compound & space group & system & theory & remark & result \\
\hline
wurtzite GaN & P6$_3$mc, #186 & interstitial iron atom, charge +3, spin 5/2, about C3v symmetry, nucleus: Ga with 4 N at 1.88 to 2.06 Å and 1 Fe at 2.54 Å, 2.54 Å from the atom with the most spin, mean of 3 alike & r2SCAN on HSE06 geometries & the sign means little, as η is near 1 & ⁶⁹Ga quadrupole coupling constant -41.9 MHz \\
β-Ga$_2$O$_3$ & - & magnesium substituting for gallium, charge +1, spin 1, on the Ga site with 6 O at a mean 2.00 Å, about C1 symmetry, nucleus: Ga with 4 O at 1.81 to 1.90 Å, 4.58 Å from the atom with the most spin & HSE06 hybrid DFT & - & ⁶⁹Ga quadrupole coupling constant 31.3 MHz; EFG asymmetry parameter η 0.56; integrated spin magnetization in the atom's Voronoi volume -0.005 electrons; local s-channel spin population (PAW-sphere projection) -0.003 electrons; net p-electron spin within the atom's projector augmented-wave sphere -0.006 electrons; atomic d spin population ρ$_d$ (PAW sphere) 0.003 electrons \\
indium gallium zinc oxide InGaZnO$_4$ & P2/m, #10 & zinc antisite on the indium site, Ga and Zn ordered in rows, charge +1, spin 1, on the In site with 6 O at a mean 2.19 Å, about Cs symmetry, nucleus: Ga with 5 O at 1.87 to 2.16 Å, 3.92 Å from the atom with the most spin & DD-PBE0 on HSE06 geometries & - & ⁶⁹Ga quadrupole coupling constant -7.99 MHz; integrated spin magnetization in the atom's Voronoi volume -0.002 electrons \\